crystal  symmetry  system  theory  result
PdMnCs2Cl6  P4/mmm, No. 123  transition: Néel  PBE force theorem  Curie-Weiss temperature ΘCW from force-theorem exchange parameters -132 K; energy width of the spin-wave dispersion within the force-theorem approach 393 meV; force-theorem magnon velocity 30.1 km/s
NiCo3Mn2Ge2  P-4m2, No. 115  transition: Curie  PBE force theorem  Curie-Weiss temperature ΘCW from force-theorem exchange parameters 879 K; energy width of the spin-wave dispersion within the force-theorem approach 542 meV; magnon stiffness calculated with the force theorem 475 meV Å²
Fe2BaO2S2  Pmna, No. 53  transition: Néel  PBE force theorem  Curie-Weiss temperature ΘCW from force-theorem exchange parameters -2015 K; energy width of the spin-wave dispersion within the force-theorem approach 353 meV; force-theorem magnon velocity 121.1 km/s
V3Co3O8  R-3m, No. 166  transition: Curie  PBE force theorem  Curie-Weiss temperature ΘCW from force-theorem exchange parameters -441 K; energy width of the spin-wave dispersion within the force-theorem approach 561 meV